Computed values

r²SCAN run on Gd3Bi2O8 in Cm finished: elongation of the equilibrium shape = 1.06, flatness of the equilibrium shape = 1.18, mean surface energy of the equilibrium shape = 0.60 J/m², formation energy of a 5 nm particle = -2.520 eV per atom, sphericity of the equilibrium shape = 0.91
r²SCAN run on ZrScLa2N4 in P-3m1 finished: elongation of the equilibrium shape = 1.42, flatness of the equilibrium shape = 1, share of the equilibrium shape on its main form of face = 47 %, mean surface energy of the equilibrium shape = 1.25 J/m², formation energy of a 5 nm particle = -1.584 eV per atom, sphericity of the equilibrium shape = 0.92